Simulation summary

| crystal | symmetry | case | method | remark | result |
|---|---|---|---|---|---|
| Al5GaSbAs5 | P3m1, no. 156 | -3% biaxial strain in the (0001) plane | GFN1-xTB (tight binding) | without LO-TO splitting | ω_max(Γ) 423 cm^-1 |
| InHf2C MAX phase | - | - | SevenNet-0 (machine-learned potential) | - | formation energy -0.75 eV/atom |